When Cu2Co7Ni in P3m1 (at 20 GPa) is calculated with EV93, the calculated energy band gap is 0.00 eV.

We ran GLLB-SC on Cd<sub>2</sub>CuGaS<sub>4</sub> in I-42m, #121 (-1.5% [001] uniaxial strain, lateral dimensions fixed) and found that its electron effective mass m* is 0.17 m_0.

When V4CrCo3 in P4/mmm (+2% biaxial strain in the (001) plane) is calculated with r2SCAN (remark: doubtful), the magnetic moment per atom is 0.63 Bohr magnetons per atom.

We ran PBEsol on In<sub>2</sub>PbPd<sub>8</sub>Sb<sub>4</sub>Sn in Cmmm, #65 and found that its D(E) averaged from about 0.4 eV below to about 0.4 eV above E<sub>F</sub> is 0.483 states/eV per atom.

When Y3TaO7 in Cmcm (+4.5% shear strain between [001] and [100]) is calculated with HSE12s, the calculated energy band gap is 5.27 eV.

When Ge<sub>2</sub>S<sub>6</sub>Se<sub>4</sub>Sn<sub>3</sub> in P3m1, #156 is calculated with HSE06+D3(BJ), the calculated direct gap E<sub>g</sub>,dir is 1.446 eV.

We ran PBEsol+SOC on AlOs<sub>3</sub> in Fm-3m, #225 and found that its D(E) averaged from about 0.2 eV below to about 0.2 eV above E<sub>F</sub> is 0.972 states/eV per atom.

We ran HSE06 on BaCeMn<sub>2</sub>O<sub>6</sub> in P4/mmm, #123 (remark: doubtful: the cell isn't fully relaxed) and found that its ΔE<sub>f</sub> is -2.56 eV per atom.